Calculated properties

interstitial sulfur just below the Si/Ti-terminated (0001) surface of Ti5Si3, 2.1 S/nm², most stable site at a depth of 2.15–4.3 Å by RPBE on rescaled rev-vdW-DF2 geometries (remark: the same calculation in rev-vdW-DF2 missed its lab check on pure metals) => absorption energy E_abs (S from gaseous H2S minus H2, negative values exothermic) -2.30 eV, energy with respect to surface-adsorbed S 0.37 eV